crystal  space group  theory  shear modulus [GPa]  Young's modulus [GPa]
K1 S1 Se3 Zr2  Cmcm, no. 63  r2SCAN+rVV10  12  31